Simulation summary

[GGA-PBEsol] MoVC2 (P3m1), 4 + 4 superlattice (remark: doubtful): net magnetization = 0.0 Bohr magnetons per atom
[MS2] Y3ZrRh4 (P4/mmm) (remark: doubtful: it includes the strain energy of another functional's geometry): E_f = -0.8 eV per atom
[GGA-PBEsol] DyAsO4 (I4_1/amd): net magnetization = 0.8 Bohr magnetons per atom
[SCAN+rVV10] Zr2CuAs2 (P63/mmc): electronic DOS in a window of about ±0.4 eV centered on the Fermi energy = 0.506 states/eV per atom
[optB86b-vdW] AlCuV (P4/nmm) (remark: doubtful: it includes the strain energy of another functional's geometry): E_f = -0.2 eV per atom
[GGA-PBEsol] Al2ScLaO6 (P4/mmm), 1 + 1 superlattice: Debye temperature from elastic constants = 738.0 K
[r²SCAN] ordered CuAl0.5In0.5Br4 (C2), 1 + 1 superlattice: electron effective mass m* = 0.52 m₀
[vdW-DF] HfNiAuSi2 (I-4m2) (remark: doubtful: it includes the strain energy of another functional's geometry): E_f = -0.2 eV per atom
[optB88-vdW] MnS2 (P6_3/mmc): net magnetization = 0.3 Bohr magnetons per atom
[PET-OMAD-S (machine-learned potential)] In3AgLa (I4mm): elastic stiffness coefficient c44 = 22.28 GPa, highest Γ-point phonon frequency of the simulation cell = 197.7 1/cm, isotropic Poisson ratio (VRH) = 0.351, longitudinal acoustic velocity (polycrystalline average) = 3.359 km s⁻¹, speed of sound (shear waves, polycrystal) = 1.608 km s⁻¹, Debye temperature from elastic constants = 184.2 K
[WC] Al2Cu4NbTi (P4/mmm), 1 + 1 superlattice: net magnetization = 0.1 Bohr magnetons per atom
[r²SCAN] TiMg2GeO6 (C2/m), 1 + 1 superlattice (remark: doubtful): electron effective mass m* = 1.29 m₀
[r²SCAN] Cr4VNb (Pmma), 2 + 2 superlattice: average bond length from V to its 16 closest atoms = 2.824 Å
[GGA-PBEsol] In3Au2 (P-3m1): electronic DOS in a window of about ±0.4 eV centered on the Fermi energy = 0.351 states/eV per atom
[r²SCAN] CePt4 (I4/mmm): electronic DOS in a window of about ±0.4 eV centered on the Fermi energy = 1.527 states/eV per atom
[GGA-PBEsol] ZnMgSrBaN (Pmmm), 3 + 3 superlattice: E_f = -0.3 eV per atom